Calculated properties

compound; case; method; mean Z* of Hf [e]; mean Z* of O [e]
P21/c phase of HfO2; in-plane lattice fixed to the polar phase's (011) plane at -3% biaxial strain, most stable orientation of this phase; r2SCAN+rVV10; 5.16; -2.58